* SiH(OH)2–GeH3 + H2O (aqueous Si–Ge cleavage assisted by H3PO4, SiGe cluster model), 1 M etchant, 3 more waters treated explicitly, associative channel: PBE0-D3(BJ)/SMD//B3LYP-D4 (remark: this method missed its lab check; the change with temperature is unreliable; ωB97M-V's barriers for Ge and SiGe are far above those from measured etch rates) log10 of the Eyring rate per bond in s⁻¹ (80 °C, 1 mol/L of etchant) -0.9, log10 of the Eyring rate per bond in s⁻¹ (160 °C, 1 mol/L of etchant) -0.3